Simulation summary

- cubic Th₁₁Ru₁₂C₁₈ (I-43m, cubic): r2SCAN 2p orbital population per C atom (occupied states) 3.0, normalized first moment of the occupied C 2p projected density of states about EF -4.28 eV
- ThB4 (P4/mbm): r2SCAN 6d orbital population per Th atom (occupied states) 2.3, normalized first moment of the occupied Th 6d projected density of states about EF -4.36 eV, 5f orbital population per Th atom (occupied states) 0.7, normalized first moment of the occupied Th 5f projected density of states about EF -2.38 eV, 2p orbital population per B atom (occupied states) 2.3, normalized first moment of the occupied B 2p projected density of states about EF -5.26 eV
- monoclinic V₃PtN (C2/m, monoclinic): r2SCAN 3d orbital population per V atom (occupied states) 3.8, normalized first moment of the occupied V 3d projected density of states about EF -2.23 eV, 5d orbital population per Pt atom (occupied states) 8.8, normalized first moment of the occupied Pt 5d projected density of states about EF -4.14 eV, 2p orbital population per N atom (occupied states) 4.1, normalized first moment of the occupied N 2p projected density of states about EF -6.52 eV
- orthorhombic YPt₂Ge (Cmcm, orthorhombic): r2SCAN 4d orbital population per Y atom (occupied states) 2.1, normalized first moment of the occupied Y 4d projected density of states about EF -2.99 eV, 5d orbital population per Pt atom (occupied states) 9.0, normalized first moment of the occupied Pt 5d projected density of states about EF -3.55 eV, 4s orbital population per Ge atom (occupied states) 1.4, normalized first moment of the occupied Ge 4s projected density of states about EF -9.54 eV
- monoclinic Tl₂MgVCl₆ (P2₁/c, monoclinic): r²SCAN+U 6s orbital population per Tl atom (occupied states) 2.0, Tl 6s-band center vs. VBM (occupied states) -4.16 eV, 6p orbital population per Tl atom (occupied states) 0.7, 3d orbital population per V atom (occupied states) 3.6, V 3d-band center vs. VBM (occupied states) -0.89 eV, 3p orbital population per Cl atom (occupied states) 5.6
- orthorhombic Y₃RuSi₃ (Pnma, orthorhombic): r2SCAN 4d orbital population per Y atom (occupied states) 2.1, normalized first moment of the occupied Y 4d projected density of states about EF -2.18 eV, 4d orbital population per Ru atom (occupied states) 7.5, normalized first moment of the occupied Ru 4d projected density of states about EF -2.07 eV, 3p orbital population per Si atom (occupied states) 2.9, normalized first moment of the occupied Si 3p projected density of states about EF -2.74 eV
- tetragonal LaCu₂SnSb (P4/nmm, tetragonal): r2SCAN 5d orbital population per La atom (occupied states) 2.2, normalized first moment of the occupied La 5d projected density of states about EF -2.85 eV, 4f orbital population per La atom (occupied states) 0.2, normalized first moment of the occupied La 4f projected density of states about EF -1.78 eV, 3d orbital population per Cu atom (occupied states) 9.8, normalized first moment of the occupied Cu 3d projected density of states about EF -3.55 eV
- Dy3Si3O10F (P21/c): r2SCAN 5d orbital population per Dy atom (occupied states) 1.1, Dy 5d-band center vs. VBM (occupied states) -2.95 eV, 3p orbital population per Si atom (occupied states) 0.9, Si 3p-band center vs. VBM (occupied states) -3.97 eV, 2p orbital population per O atom (occupied states) 5.1, O 2p-band center vs. VBM (occupied states) -2.28 eV
- triclinic C₁₄H₁₁Br₂Cu₂N₅ (P-1, triclinic): r²SCAN+rVV10 1s orbital population per H atom (occupied states) 0.6, H 1s-band center vs. VBM (occupied states) -7.58 eV, 4p orbital population per Br atom (occupied states) 5.6, Br 4p-band center vs. VBM (occupied states) -3.55 eV
- tetragonal Sc₂Pd₉In (P4/mmm, tetragonal): r2SCAN 3d orbital population per Sc atom (occupied states) 1.7, normalized first moment of the occupied Sc 3d projected density of states about EF -2.53 eV, 4d orbital population per Pd atom (occupied states) 9.3, normalized first moment of the occupied Pd 4d projected density of states about EF -2.63 eV, 5s orbital population per In atom (occupied states) 1.2, normalized first moment of the occupied In 5s projected density of states about EF -5.57 eV
- triclinic Ni₃Mn₂Cr(PO₄)₆ (P1, triclinic): r²SCAN+U 3p orbital population per P atom (occupied states) 1.0, normalized first moment of the occupied P 3p projected density of states about EF -5.45 eV, 2p orbital population per O atom (occupied states) 5.0, normalized first moment of the occupied O 2p projected density of states about EF -3.39 eV
- Sr2PtGa3 (P63/mmc): r2SCAN 5d orbital population per Pt atom (occupied states) 9.0, normalized first moment of the occupied Pt 5d projected density of states about EF -3.48 eV, 4s orbital population per Ga atom (occupied states) 1.3, normalized first moment of the occupied Ga 4s projected density of states about EF -6.19 eV, 4p orbital population per Ga atom (occupied states) 2.5, normalized first moment of the occupied Ga 4p projected density of states about EF -2.65 eV
- tetragonal FeAgSn₄ (I4/mcm, tetragonal): r2SCAN 3d orbital population per Fe atom (occupied states) 6.8, normalized first moment of the occupied Fe 3d projected density of states about EF -2.40 eV, 4d orbital population per Ag atom (occupied states) 9.8, normalized first moment of the occupied Ag 4d projected density of states about EF -5.34 eV, 5s orbital population per Sn atom (occupied states) 1.6, normalized first moment of the occupied Sn 5s projected density of states about EF -7.05 eV
- monoclinic C₁₀H₆Br₄Cl₂CuN₂ (C2/c, monoclinic): r²SCAN+rVV10 3d orbital population per Cu atom (occupied states) 9.3, Cu 3d-band center vs. VBM (occupied states) -2.10 eV, 2p orbital population per C atom (occupied states) 2.7, C 2p-band center vs. VBM (occupied states) -5.29 eV, 2p orbital population per N atom (occupied states) 3.5, N 2p-band center vs. VBM (occupied states) -5.27 eV
- tetragonal Li₂CuSn₂ (I4₁/amd, tetragonal): r2SCAN 3d orbital population per Cu atom (occupied states) 9.8, normalized first moment of the occupied Cu 3d projected density of states about EF -3.14 eV, 5s orbital population per Sn atom (occupied states) 1.5, normalized first moment of the occupied Sn 5s projected density of states about EF -7.24 eV, 5p orbital population per Sn atom (occupied states) 3.2, normalized first moment of the occupied Sn 5p projected density of states about EF -2.47 eV
- orthorhombic Ba₂MgZn₃ (Cmcm, orthorhombic): r2SCAN 5p orbital population per Ba atom (occupied states) 6.0, normalized first moment of the occupied Ba 5p projected density of states about EF -14.15 eV, 3d orbital population per Zn atom (occupied states) 10, normalized first moment of the occupied Zn 3d projected density of states about EF -7.26 eV
- orthorhombic LaFe₂Al (Pmma, orthorhombic): r2SCAN 5d orbital population per La atom (occupied states) 2.4, normalized first moment of the occupied La 5d projected density of states about EF -2.09 eV, 4f orbital population per La atom (occupied states) 0.2, normalized first moment of the occupied La 4f projected density of states about EF -1.36 eV, 3d orbital population per Fe atom (occupied states) 6.7, normalized first moment of the occupied Fe 3d projected density of states about EF -2.38 eV
- Hf2ZrIrAu2Ga3 (Amm2): r2SCAN 5d orbital population per Au atom (occupied states) 9.4, normalized first moment of the occupied Au 5d projected density of states about EF -5.74 eV, 4s orbital population per Ga atom (occupied states) 1.1, normalized first moment of the occupied Ga 4s projected density of states about EF -7.09 eV, 4p orbital population per Ga atom (occupied states) 2.5, normalized first moment of the occupied Ga 4p projected density of states about EF -3.38 eV
- hexagonal Ta₄GaC₂As (P-6m2, hexagonal): r2SCAN 2p orbital population per C atom (occupied states) 3.3, normalized first moment of the occupied C 2p projected density of states about EF -5.36 eV, 4s orbital population per As atom (occupied states) 1.5, normalized first moment of the occupied As 4s projected density of states about EF -12.43 eV, 4p orbital population per As atom (occupied states) 3.6, normalized first moment of the occupied As 4p projected density of states about EF -4.56 eV
- tetragonal Ba₂InO₃F (P4/nmm, tetragonal): r2SCAN 2p orbital population per O atom (occupied states) 5.2, O 2p-band center vs. VBM (occupied states) -1.55 eV, 2p orbital population per F atom (occupied states) 5.8, F 2p-band center vs. VBM (occupied states) -4.00 eV
- monoclinic Zn₂NiPaO₆ (C2/c, monoclinic): r²SCAN+U 3d orbital population per Zn atom (occupied states) 9.9, normalized first moment of the occupied Zn 3d projected density of states about EF -4.62 eV, 3d orbital population per Ni atom (occupied states) 8.1, normalized first moment of the occupied Ni 3d projected density of states about EF -3.40 eV, 6d orbital population per Pa atom (occupied states) 1.6, normalized first moment of the occupied Pa 6d projected density of states about EF -3.65 eV
- tetragonal Nb₂Rh₉Zn (P4/mmm, tetragonal): r2SCAN 4d orbital population per Nb atom (occupied states) 4.0, normalized first moment of the occupied Nb 4d projected density of states about EF -3.20 eV, 4d orbital population per Rh atom (occupied states) 8.2, normalized first moment of the occupied Rh 4d projected density of states about EF -2.84 eV, 3d orbital population per Zn atom (occupied states) 10, normalized first moment of the occupied Zn 3d projected density of states about EF -7.01 eV
- monoclinic LaRhIn (C2/m, monoclinic): r2SCAN 5s orbital population per In atom (occupied states) 1.1, normalized first moment of the occupied In 5s projected density of states about EF -5.75 eV, 5p orbital population per In atom (occupied states) 2.1, normalized first moment of the occupied In 5p projected density of states about EF -2.06 eV
- orthorhombic La₆CuAu₅ (Immm, orthorhombic): r2SCAN 5d orbital population per La atom (occupied states) 2.2, normalized first moment of the occupied La 5d projected density of states about EF -2.30 eV, 4f orbital population per La atom (occupied states) 0.2, normalized first moment of the occupied La 4f projected density of states about EF -1.95 eV, 3d orbital population per Cu atom (occupied states) 9.7, normalized first moment of the occupied Cu 3d projected density of states about EF -2.84 eV
- Hf3Pt12In (P4/mmm): r2SCAN 5d orbital population per Hf atom (occupied states) 2.9, normalized first moment of the occupied Hf 5d projected density of states about EF -3.96 eV, 5d orbital population per Pt atom (occupied states) 9.0, normalized first moment of the occupied Pt 5d projected density of states about EF -3.59 eV, 5s orbital population per In atom (occupied states) 1.2, normalized first moment of the occupied In 5s projected density of states about EF -6.31 eV
- orthorhombic La₃RuSb (Pnma, orthorhombic): r²SCAN+rVV10 5s orbital population per Sb atom (occupied states) 1.5, normalized first moment of the occupied Sb 5s projected density of states about EF -9.30 eV, 5p orbital population per Sb atom (occupied states) 3.7, normalized first moment of the occupied Sb 5p projected density of states about EF -2.55 eV
- tetragonal Sc₃Co₅B₂ (P4/mbm, tetragonal): r2SCAN 3d orbital population per Sc atom (occupied states) 1.9, normalized first moment of the occupied Sc 3d projected density of states about EF -1.93 eV, 3d orbital population per Co atom (occupied states) 7.9, normalized first moment of the occupied Co 3d projected density of states about EF -1.81 eV, 2p orbital population per B atom (occupied states) 2.8, normalized first moment of the occupied B 2p projected density of states about EF -3.89 eV
- tetragonal HfRuPtGa (I-4m2, tetragonal): r2SCAN 4s orbital population per Ga atom (occupied states) 1.1, normalized first moment of the occupied Ga 4s projected density of states about EF -7.46 eV, 4p orbital population per Ga atom (occupied states) 2.3, normalized first moment of the occupied Ga 4p projected density of states about EF -3.95 eV
- cubic HfTiFe₄ (F-43m, cubic): r2SCAN 5d orbital population per Hf atom (occupied states) 3.2, normalized first moment of the occupied Hf 5d projected density of states about EF -2.50 eV, 3d orbital population per Ti atom (occupied states) 2.9, normalized first moment of the occupied Ti 3d projected density of states about EF -1.97 eV, 3d orbital population per Fe atom (occupied states) 6.8, normalized first moment of the occupied Fe 3d projected density of states about EF -2.62 eV
- inverse spinel copper(II) gallate (Imma, orthorhombic): r2SCAN 2p orbital population per O atom (occupied states) 5.0, O 2p-band center vs. VBM (occupied states) -4.21 eV
- double perovskite NiMnIn₂O₆: r²SCAN+U 5p orbital population per In atom (occupied states) 0.7, In 5p-band center vs. VBM (occupied states) -3.94 eV, 2p orbital population per O atom (occupied states) 5.0, O 2p-band center vs. VBM (occupied states) -3.03 eV
- monoclinic Sb₂O₃(TeO₃)₂ (P2₁/c, monoclinic): r2SCAN 5p orbital population per Te atom (occupied states) 1.8, Te 5p-band center vs. VBM (occupied states) -4.06 eV, 2p orbital population per O atom (occupied states) 5.0, O 2p-band center vs. VBM (occupied states) -2.37 eV